formula & space group & case & theory & remark & 3D migration barrier [eV] & dissolution energy of Ru at the rate-limiting saddle point (reference: bulk ruthenium) [eV] \\
\hline
NbC & #225 & ruthenium diffusing interstitially & PBEsol on r2SCAN geometries & not checked against measurements; the ideal crystal is unstable in this method & 1.03 & 9.01 \\